{"compound": "Mg and Ge co-doped wurtzite AlN (16.7% and 16.7% of cation sites, respectively)", "system": "stress-free, one quasi-random Al32Mg8Ge8N48 cell", "method": "r2SCAN+rVV10", "open-circuit LA velocity along c, vL^D [km s⁻¹]": 9.94}